| Crystal | System | Functional | Remark | Result |
|---|---|---|---|---|
| amorphous SiO2 with 4.1 OH per nm² | MoO2Cl2 adsorbed on a full inhibitor layer of hexamethyldisilazane (bound by SiMe3(NHSiMe3) + H* → SiC3H9* + SiC3H11N; 2.8 per nm²), 1.45 nm² cell | transition-state theory on optB88-vdW//r2SCAN+rVV10 | not checked against measurements; one patch of a glass that a learned potential made; the slab has a lower form; with estimated vibrations | 250 °C rate constant for desorption as the intact molecule, as log10(k/s⁻¹) 12.6 |
| pristine W(110) | tetrakis(ethylmethylamido)hafnium adsorbed on a full inhibitor layer of 3-hexyne (bound by hexyne → C6H9* + ½ H2; 3.4 per nm²), less one molecule per cell,, in-plane cell area 1.48 nm² | transition-state theory on rev-vdW-DF2//r2SCAN+rVV10 | not checked against measurements; with estimated vibrations | 150 °C rate constant for desorption as the intact molecule, as log10(k/s⁻¹) 11.7 |
| Si(100)-(2×1) with two H per dimer, one on each dimer atom | GeH4 adsorbed, in-plane cell area 1.18 nm² | transition-state theory on ωB97M-V//r2SCAN+rVV10 | not checked against measurements | 150 °C rate constant for desorption as the intact molecule, as log10(k/s⁻¹) 12.3; 250 °C rate constant for desorption as the intact molecule, as log10(k/s⁻¹) 12.6; 350 °C rate constant for desorption as the intact molecule, as log10(k/s⁻¹) 12.9; 450 °C rate constant for desorption as the intact molecule, as log10(k/s⁻¹) 13.0 |
| pristine Cu(111) | tetrakis(dimethylamido)hafnium adsorbed on a full inhibitor layer of thiophene (bound by thiophene → C4H3S* + ½ H2; 4.7 per nm²), in-plane cell area 1.48 nm² | transition-state theory on optB88-vdW//r2SCAN+rVV10 | not checked against measurements; with estimated vibrations | 150 °C rate constant for desorption as the intact molecule, as log10(k/s⁻¹) 11.8 |
| hydroxylated monoclinic ZrO2(-111), with 4.5 bridging OH per nm² | bis(ethylcyclopentadienyl)ruthenium adsorbed on a full inhibitor layer of (dimethylamino)trimethylsilane (bound by SiMe3(NMe2) + H* → SiC3H9* + C2H7N; 3.0 per nm²), 1.33 nm² cell | transition-state theory on r2SCAN+rVV10 | not checked against measurements; with estimated vibrations | 150 °C rate constant for desorption as the intact molecule, as log10(k/s⁻¹) 12.5 |
| amorphous Si3N4 with 4.3 NH2 and 4.3 NH per nm², carrying the product of Ru(tmm)(CO)3 → Ru(tmm)(CO)2* + CO | H2 adsorbed, in-plane cell area 1.16 nm² | transition-state theory on rev-vdW-DF2//r2SCAN+rVV10 | not checked against measurements; one patch of a glass that a learned potential made; the slab has a lower form | 350 °C rate constant for desorption as the intact molecule, as log10(k/s⁻¹) 13.1; 450 °C rate constant for desorption as the intact molecule, as log10(k/s⁻¹) 13.1 |
| pristine Ru(0001) | tricarbonyl(2,3-dimethylbutadiene)ruthenium adsorbed on a full inhibitor layer of butylphosphonic acid (bound by BuPO3H2 → PC4H10O3* + ½ H2; 5.7 per nm²), in-plane cell area 1.57 nm² | transition-state theory on r2SCAN+rVV10 | not checked against measurements; the reference layer relaxed to a lower form; with estimated vibrations | 150 °C rate constant for desorption as the intact molecule, as log10(k/s⁻¹) 12.6 |
| bare TiN(100) | tricarbonyl(trimethylenemethane)ruthenium adsorbed on a full inhibitor layer of hexanethiol (bound by HexSH → C6H13S* + ½ H2; 5.6 per nm²), less one molecule per cell,, 1.78 nm² cell | transition-state theory on optB88-vdW//r2SCAN+rVV10 | not checked against measurements; its electronic state is in doubt; with estimated vibrations | 150 °C rate constant for desorption as the intact molecule, as log10(k/s⁻¹) 9.8; 250 °C rate constant for desorption as the intact molecule, as log10(k/s⁻¹) 11.3; 350 °C rate constant for desorption as the intact molecule, as log10(k/s⁻¹) 12.3 |
| a-Al₂O₃ with an OH site density of 7.2 sites/nm² | MoO2Cl2 adsorbed on a full inhibitor layer of (diethylamino)trimethylsilane (bound by SiMe3(NEt2) + H* → SiC3H9* + C4H11N; 2.7 per nm²), in-plane cell area 1.11 nm² | transition-state theory on optB88-vdW//r2SCAN+rVV10 | not checked against measurements; one patch of a glass that a learned potential made; the slab has a lower form; with estimated vibrations | 250 °C rate constant for desorption as the intact molecule, as log10(k/s⁻¹) 12.2 |
| pristine Mo(110) | Mo(CO)6 adsorbed on a full inhibitor layer of pyrrole (bound by pyrrole → C4H4N* + ½ H2; 4.6 per nm²), less one molecule per cell,, in-plane cell area 1.54 nm² | transition-state theory on r2SCAN+rVV10 | not checked against measurements; with estimated vibrations | 150 °C rate constant for desorption as the intact molecule, as log10(k/s⁻¹) 12.5 |
| amorphous HfO2 with 6.7 OH per nm² | (cyclopentadienyl)tris(dimethylamido)hafnium adsorbed on a full inhibitor layer of acetylacetone (enol) (bound by Hacac + OH* → C5H7O2* + H2O; 3.3 per nm²), less one molecule per cell,, 1.19 nm² cell | transition-state theory on ωB97M-V//r2SCAN+rVV10 | not checked against measurements; one patch of a glass that a learned potential made; with estimated vibrations | 150 °C rate constant for desorption as the intact molecule, as log10(k/s⁻¹) 10.5; 250 °C rate constant for desorption as the intact molecule, as log10(k/s⁻¹) 12.2 |